Calculated properties

| Compound | Symmetry | System | Functional | Remark | Change of the net moment by a vacancy [μB] |
|---|---|---|---|---|---|
| Ca6Mg2As2Te5 | R-3m | neutral Te vacancy | r2SCAN+rVV10 | - | 0.00 |
| Ag₃ZrO₄ | No. 12 | neutral vacant O site (Va_O) | r2SCAN | - | 2 |
| Li₄Ag₅CuCd₄In₈Ga₂S₂₄ | No. 81 | neutral vacant Ag site (Va_Ag) | r2SCAN | - | 0.00 |
| RbBa3Ir6O19 | R3 | neutral Rb vacancy | r2SCAN | - | 0.48 |
| LiIn₂GaSb₂Te₂ | No. 115 | neutral vacant In site (Va_In) | r2SCAN+rVV10 | - | 0.00 |
| Ba4Sb2Te | Pnma | neutral Te vacancy | r2SCAN+rVV10 | - | 0.00 |
| pyrochlore Y2Ge2O7 | Fd-3m | neutral O vacancy | r2SCAN | - | 0.00 |
| ScAl4N5 | R3m | neutral N vacancy | r2SCAN | - | 1 |
| Ba₃Pt₇Au₈ | No. 189 | neutral vacant Pt site (Va_Pt) | r2SCAN | - | 0.00 |
| Sr₄AcAsSe₄ | No. 129 | neutral vacant Se site (Va_Se) | r2SCAN+rVV10 | unsure | 0.00 |
| NiAs2O4 | P42/mbc | neutral Ni vacancy | r2SCAN+U | - | 2.33 |
| Sc8Ag4Ga3Sn | P4/mmm | neutral Ga vacancy | r2SCAN | - | 0.00 |